1. ZnAlF5·2H2O (Imma): r²SCAN wavenumber of the most intense infrared band 3612 cm⁻¹, intensity of the strongest infrared line 2219 km/mol, total IR intensity 6994 km/mol, largest ωLO among the polar modes 3672 cm⁻¹
2. Sr2CoO3Cl (#11): r2SCAN+U and HSE06 wavenumber of the most intense infrared band 332 cm⁻¹, intensity of the strongest infrared line 796 km/mol, total IR intensity 4658 km/mol, largest ωLO among the polar modes 666 cm⁻¹